DFT results

At the r2SCAN level, Al2PAs [Cm] shows a d$_{min}$(Al–any atom) of 2.375 Å.